DFT results

- [AuCl(OH)(H₂O)₂]+ in water, singlet square-planar complex: B3LYP-D4/C-PCM with 12 explicit outer waters av. Au–Cl bond distance 2.287 Å, average Au–OH bond length 1.967 Å, mean Au–O(aqua) distance 2.042 Å, number of H-bonds donated to outer-shell waters 5, number of solute–outer water hydrogen bonds with the solute as acceptor 2